We ran r2SCAN+rVV10 with HSE06 band edges on a cubic AlAs(110)/orthorhombic CsPbBr3(010) junction and found that its valence-band edge of AlAs above that of CsPbBr3 is 0.455 eV and its conduction-band edge of AlAs above that of CsPbBr3 is 0.767 eV.

We ran r2SCAN+rVV10 on hexagonal Pd2Ge(10-10) grown on B2 HoMg(100) and found that its work of separation W_sep is 3.59 J/m², its minimum distance across the interface d_min is 2.55 Å and its junction contact potential is 1.65 eV.